Within r2SCAN+rVV10, the (100) surface of SnV4O12 in C2 is found to have an IP of 8.82 eV.